{"formula": "wurtzite InAs", "xc": "r2SCAN+rVV10", "magnetic moment per atom [μB per atom]": 0.0}
{"formula": "NaFeS2", "sg": "C2/c", "xc": "r²SCAN", "largest atomic magnetic moment [μB]": 3.30, "spontaneous magnetization [T]": 0.00}
{"formula": "In3BrCl3", "sg": "Pm-3m", "xc": "r2SCAN+rVV10", "spin polarization of the current (negative for minority spin) [%]": 0.00, "rms group velocity of electrons at the Fermi energy [10⁵ m/s]": 6.03, "min. plasma freq. over all directions [eV]": 3.33, "ρλ [10⁻¹⁶ Ω m²]": 27.4, "best-axis ρλ product [10⁻¹⁶ Ω m²]": 27.4, "worst-axis ρλ product [10⁻¹⁶ Ω m²]": 27.4}
{"formula": "Nb2Mo2SiC3", "sg": "P6_3/mmc", "xc": "r²SCAN", "crystallographic density Dx [g cm⁻³]": 7.60, "cohesive energy per atom [eV atom⁻¹]": 6.83, "DOS(EF) [per eV per atom]": 0.394}
{"formula": "HfTa3O6", "sg": "R-3", "case": "temperature: 300", "xc": "r²SCAN", "largest principal value of the r2SCAN BTE lattice thermal conductivity tensor at room temperature [W m-1 K-1]": 14.15, "κL (avg., isotopically pure, 300 K, r2SCAN-BTE) [W m-1 K-1]": 12.84, "four-phonon contribution to the total scattering rate of heat-carrying phonons at room temperature (BTE, r2SCAN) [%]": 3.3, "phonon mean free path at 50% cumulative lattice thermal conductivity at room temperature (BTE, r2SCAN) [nm]": 153.3, "BTE-calculated LTC along the a axis at room temperature using r2SCAN [W m-1 K-1]": 12.16, "BTE-calculated b-direction phonon thermal conductivity κph at room temperature in r2SCAN [W m-1 K-1]": 12.16}
{"formula": "KInP2", "sg": "P21", "xc": "r2SCAN+rVV10", "shear modulus [GPa]": 15, "elastic modulus [GPa]": 40}
{"formula": "Al6TeO12", "sg": "R-3", "xc": "r²SCAN", "crystallographic density Dx [g cm⁻³]": 4.74, "energy above the convex hull of competing phases [meV/atom]": 51, "cohesive energy per atom [eV atom⁻¹]": 5.87}
{"formula": "WRe2N", "sg": "P-6m2", "xc": "PBEsol", "magnetic moment per atom [μB per atom]": 0.0}
{"formula": "Sm2O2(O2)", "sg": "C2/m", "case": "temperature: 300", "xc": "Boltzmann equation in r2SCAN", "r2SCAN direction-averaged lattice thermal conductivity κL at room temperature [W m-1 K-1]": 11.8, "minimum principal component of κph(300 K) from the BTE at the r²SCAN level [W m-1 K-1]": 9.61, "ratio of largest to smallest principal lattice thermal conductivity at room temperature from the phonon Boltzmann equation at the r²SCAN level": 1.35, "r2SCAN Boltzmann-equation mean phonon linewidth relative to frequency at room temperature [%]": 1.55, "fraction of the phonon thermal conductivity carried by interband tunneling at room temperature (r2SCAN BTE) [%]": 1.41}
{"formula": "RbCu3Se2", "sg": "C2/m", "xc": "r2SCAN+rVV10", "ΔHf [eV atom⁻¹]": -0.5}
{"formula": "InBi", "sg": "P4/nmm", "xc": "Meep, on r2SCAN+rVV10", "wire grid polarizer contrast ratio at 248 nm [dB]": 22.2, "transmission of the wire grid at 248 nm [%]": 57}
{"formula": "YTh3C2As2", "sg": "R-3m", "xc": "r²SCAN", "ΔHf [eV atom⁻¹]": -1.1}
{"formula": "OsO2", "sg": "P42/mnm", "xc": "r²SCAN", "bulk elastic modulus [GPa]": 311}
{"formula": "NaNbSe2", "sg": "P6_3/mmc", "xc": "HSE06", "computed bandgap energy [eV]": 1.0}
{"formula": "MgZr4C5", "sg": "I4/m", "xc": "r²SCAN", "volume [Å³/atom]": 13}
{"formula": "BaSb2O6", "sg": "P-31m", "xc": "r²SCAN", "magnetic moment per atom [μB per atom]": 0.0}
{"formula": "Ta3C2N", "sg": "P63/mmc", "case": "(10-12) surface", "xc": "r²SCAN", "work function Φ [eV]": 3.7}
{"formula": "CaV2O4", "sg": "P2_1/c", "xc": "harmonic phonons (r2SCAN+U, with PBEsol+U's Born charges)", "lowest optical phonon frequency at Γ from r2SCAN+U (negative if imaginary) [1/cm]": 120, "⟨ωph⟩ (r2SCAN+U) [1/cm]": 370, "E_ZPE (r²SCAN+U) [meV/atom]": 68.9, "maximum phonon frequency ω_max calculated with r²SCAN+U [1/cm]": 689}
{"formula": "Ag3Ge2Si3P6", "sg": "I-43m", "xc": "r²SCAN", "volume [Å³/atom]": 19}
{"formula": "Ti5NbSb2", "sg": "P-4m2", "xc": "r2SCAN+rVV10", "crystallographic density Dx [g cm⁻³]": 6.72, "energy above the convex hull of competing phases [meV/atom]": 0, "cohesive energy per atom [eV atom⁻¹]": 5.07, "DOS(EF) [per eV per atom]": 0.65}
{"formula": "Mg2Zn3(Br3)2(OH)8", "sg": "P-1", "xc": "r2SCAN+rVV10", "bulk elastic modulus [GPa]": 30}
{"formula": "Ag2Au2Sn", "sg": "R-3m", "xc": "r2SCAN+rVV10", "magnetic moment per atom [μB per atom]": 0.0}
{"formula": "HfO2", "sg": "I41/amd", "case": "temperature: 300, grain: 20", "experiment": "HfO2 (phase not stated): thermal conductivity = 1.73 W/(m K) (ceramic, density 9.0 g/cm3)", "xc": "Boltzmann equation in PET-MAD, on a structure that the potential relaxed and DFT didn't", "mean phonon thermal conductivity κph at room temperature from the Peierls-Boltzmann equation with a learned interatomic potential [W m-1 K-1]": 13.45, "maximum directional lattice thermal conductivity κ_lat at room temperature (BTE with MLIP force constants) [W m-1 K-1]": 16.26, "Boltzmann-transport lattice thermal conductivity κl along the poorest-conducting direction at room temperature from a machine-learned force field [W m-1 K-1]": 7.81, "κph anisotropy ratio (max/min, 300 K, MLFF + BTE)": 2.08, "average isotopically pure lattice thermal conductivity at room temperature (BTE, machine-learning potential) [W m-1 K-1]": 13.49, "phonon ⟨Γ/ω⟩ at room temperature (MLIP, BTE) [%]": 1.66}
{"formula": "Ba4O3", "sg": "R-3m", "xc": "rev-vdW-DF2", "magnetic moment per atom [μB per atom]": 0.0}
{"formula": "Li4PbTe3", "sg": "R-3m", "xc": "r2SCAN+rVV10 with the gap of HSE06, with independent particles", "imaginary refractive index k of the film at 248 nm": 2.06, "Re(ñ) of the film at 248 nm": 1.43}
{"formula": "Sc2FeC2", "sg": "I4/mmm", "xc": "r²SCAN", "ΔHf [eV atom⁻¹]": -0.4}
{"formula": "Ag2ZnSnO4", "sg": "P2/c", "xc": "HSE06", "volume [Å³/atom]": 14}
{"formula": "Hf3Ni3Sb4", "sg": "I-43d", "xc": "r²SCAN", "ε(0)": 44}
{"formula": "BaPbHf2(BO3)4", "sg": "R-3", "xc": "r²SCAN", "shear modulus [GPa]": 46, "elastic modulus [GPa]": 121}
{"formula": "Cs6PdTa4F28", "sg": "P-1", "xc": "r2SCAN+rVV10", "magnetic moment per atom [μB per atom]": 0.0}
{"formula": "Cu3TaTe4", "sg": "P-43m", "case": "temperature: 600, carriers: electrons, doping: 19", "xc": "r2SCAN's bands with HSE06's correction to the gap (with spin-orbit coupling)", "computed Eg (with SOC) [eV]": 1.68}
{"formula": "NaBi2NbO6", "sg": "Pa-3", "xc": "r2SCAN+U", "magnetic moment per atom [μB per atom]": 0.0}